{"compound": "antipolar orthorhombic (Pbca) Hf0.5Zr0.5O2 with N on 3.12% of the anion sites and compensating vacancies on 1.56% of the O sites", "system": "clamped to the polar phase's (111) plane at -2% biaxial strain, in its own lowest orientation, one quasi-random Hf16Zr16O61N2 cell", "method": "r2SCAN+rVV10", "volume/cation [Å3]": 32.79, "mean biaxial stress (tension positive) [GPa]": -7.5}
{"compound": "the aqueous cleavage of the Si-N bond of Si(OH)3-NHSiH3 (a cluster model of silicon nitride) by acid hydrolysis with H3O⁺", "system": "4 further explicit waters, etchant at 1 mol/L, associative path", "method": "LC-ωPBE-D3(BJ)/SMD//B3LYP-D4", "remark": "this method missed its lab check; the change with temperature is unreliable; ωB97M-V's Si-N barriers are far below those from measured etch rates", "log10(k_Eyring/s⁻¹) per bond at 80 °C with 1 mol/L etchant": 5.9, "log10(k_Eyring/s⁻¹) per bond at 160 °C with 1 mol/L etchant": 5.3}
{"compound": "amorphous In-Zn oxide (In:Zn = 1:2)", "system": "O atom (neighbours Zn at 2.04 Å (which has 4 O), Zn at 2.09 Å (4 O), In at 2.11 Å (5 O), In at 2.15 Å (6 O)), defect-free, quenched sample 3, 1 eV broadening, energy scale calibrated to ZnO's measured peak", "method": "LAK with a full core hole on r2SCAN geometries", "remark": "not checked against measurements; a learned potential made the glass", "peak absorption cross section at the oxygen K edge (1st peak out of 3) [Mb]": 1.25, "O K-edge absorption cross section at the 2nd of 3 peaks [Mb]": 0.60, "O K-edge absorption cross section at the 3rd of 3 peaks [Mb]": 0.44}
{"compound": "an extra Ti atom in hydrogenated amorphous silicon nitride (SiN:H) with 20% H", "system": "charge +1, Fermi level at mid-gap, mean over cells' lowest sites", "method": "HSE06 on r2SCAN geometries", "remark": "not checked against measurements; the glass is a bond-switching model", "E_sol (ref. free Ti atom) [eV]": -5.08}